Computed values

AlB2-type YB₂, -1.5% strain applied along the [11̄00] axis; PBEsol; lattice constant a 3.236 Å; lattice constant c 3.830 Å; density 5.241 g/cm³; mean distance to the nearest neighbour 2.127 Å; shortest distance from B to its first shell of neighbours 1.854 Å; longest distance from B to its first shell of neighbours 1.887 Å; vs expt.: unstrained YB2 (AlB2 type, P6/mmm): a = 3.3 Å, density = 5.05 g/cm³ (calculated from lattice parameters)
cubic SiSn (F4̄3m); HSE06; calculated band gap 1.1 eV
tetragonal PbSiC₂ (P4̄m2), lattice parameters set to SnSiC₂ values; PBE; static dielectric constant 15
zinc blende CdSe (F4̄3m), -3% strain applied along the [001] axis; PET-OMat-S (machine-learned potential); energy relative to the unstrained cell 1.956 meV/atom; uniaxial stress, positive in tension -0.704 GPa
trigonal GaAlN₂ (P3m1), -1% strain applied along the [11̄00] axis; PBEsol; lowest optical phonon at the zone centre (negative if imaginary) 178.9 cm⁻¹
orthorhombic MgY₂NiCd (Cmmm); PBEsol; density of states within about 0.2 eV of the Fermi level 0.831 states/eV per atom
cubic perovskite AgMgF₃; HSE06; calculated smallest direct gap 4.804 eV
monoclinic Ag₂In₂SSe₃ (C2), -0.75% strain applied along the [100] axis; LDA; energy relative to the unstrained cell 0.165 meV/atom; uniaxial stress, positive in tension -0.260 GPa
TaWTe₄, nanosheet; PBE; density of states within about 0.2 eV of the Fermi level 0.658 states/eV per atom
rhombohedral W₄Mo (R3̄m), (0001) biaxial strain, ε = +1%; EAM (force field); energy relative to the unstrained cell 5.244 meV/atom; mean in-plane stress, positive in tension 5.243 GPa
orthorhombic NaGe₂N₃ (Cmc2₁), -2.25% strain applied along the [010] axis; PBE; energy relative to the unstrained cell 3.905 meV/atom; uniaxial stress, positive in tension -4.396 GPa
trigonal CdZn₃S₂Se₂ (P3m1), -3.6% biaxial strain in (0001), no Poisson relaxation; PBE; hole mass (harmonic mean over directions) 0.344 m_e; energy relative to the unstrained cell 28.06 meV/atom; mean in-plane stress, positive in tension -5.551 GPa